Computed values

Task: estimate the HSE06 ΔSCF result for a Si atom (bonded to 1 H at 1.48 Å and 3 C at 1.84 to 1.88 Å; bonded to the added H; 0.9 Å into the 4H-SiC from the interface at the Si face (0001) of 4H-SiC) at interstitial H (charge +1; 0.6 Å into the amorphous SiO2 from the interface at the Si face (0001) of 4H-SiC) in a stack of 4H-SiC slab with SiO2-covered polar surfaces (remark: atoms' shifts narrowly missed their lab check; one small model of the interface; the frozen core made Si's shifts 12% too large in test molecules).
Answer: Si 2p core-level shift relative to the mean binding energy inside defect-free 4H-SiC 0.43 eV

Task: estimate the HSE06 ΔSCF result for a Si atom (bonded to 4 Si at 2.35 to 2.44 Å; 1.0 Å into the Si from the interface) in a stack of SiO2 on Si(110) (model 2) (remark: atoms' shifts narrowly missed their lab check; one small model of the interface; the frozen core made Si's shifts 12% too large in test molecules).
Answer: Si 2p chemical shift from the average binding energy in the bulk-like region of the elemental Si 0.14 eV

Task: estimate the HSE06 ΔSCF result for a Si atom (bonded to 4 O at 1.59 to 1.62 Å; 5.9 Å into the amorphous SiO2 from the interface) in a stack of SiO2 on unstrained Si0.5Ge0.5(001) (remark: atoms' shifts narrowly missed their lab check; one small model of the interface; the alloy is an ordered stand-in; the frozen core made Si's shifts 12% too large in test molecules; includes this model's interface dipole).
Answer: Si 2p CLS vs. mean BE inside Si0.5Ge0.5 3.98 eV

Task: estimate the HSE06 ΔSCF on r²SCAN geometries result for P on O's site in α-quartz SiO2 (P3221) (charge -1, atom: Si with 3 O at 1.64 to 1.66 Å and 1 P at 2.10 Å, 2.1 Å from the defect) (remark: such values missed their lab check; the frozen core may make Si's shifts 10 to 20% too large).
Answer: ΔEB(Si 2p) relative to the perfect crystal -2.31 eV